- intermetallic CaCuIn (space group P-62m): r2SCAN+SOC calculated electronic band gap 0.00 eV
- SrBi2ZrO6 (space group R3), neutral Sr vacancy, 40-atom cell: r2SCAN0 calculated widest band gap in the vicinity of the Fermi level 4.197 eV, calculated energy of the lowest unoccupied state relative to the highest occupied state 4.197 eV
- Cd2Hg2STe3 (space group Pmm2), neutral H interstitial, 32-atom cell, from the pure elements: r2SCAN+SOC (remark: doubtful: it includes the strain energy of another functional's geometry) formation enthalpy 0.95 eV
- antiperovskite Sc₃InN, C substitutional on N, site fraction 1/8: PBEsol DOS within ~0.4 eV of EF 0.430 states/eV per atom
- gold antimonide (Au₂Sb) (space group P6₃/mmc), (11-20) surface plane, d_slab = 6.2 Å: PBEsol calculated electronic band gap 0.00 eV
- intermetallic Sc₃Rh₂ (space group P-3m1): PBEsol+DMFT calculated electronic band gap 0.00 eV
- intermetallic TiPd₂ (space group I4/mmm), Cd substitutional on Ti, Cd doping level: 20%: r2SCAN DOS within ~0.4 eV of EF 0.624 states/eV per atom
- Sr2NiSi3 (space group Pmm2), neutral Si-on-Ni antisite, 24-atom cell: MS1 DOS within ~0.4 eV of EF 0.394 states/eV per atom